Calculated properties

compound; case; theory; remark; adsorption energy before reaction (negative if bound) [eV]; reaction energy (from the separated reactants to the separated products) [eV]; reaction energy (from the separated reactants to the separated products, at the best site found) [eV]; reaction energy (from the separated reactants to the adsorbed products, before desorption) [eV]; desorption energy of the gaseous product [eV]
hydroxylated TiO2 (anatase) (001), 4.7 terminal OH/nm^2; reaction OH* + AcOH → OAc* + H2O (surface group's replacement), 1.28 nm² cell; RPBE//r²SCAN+rVV10; not checked against measurements; -0.30; 0.54; 0.31; 0.53; 0.01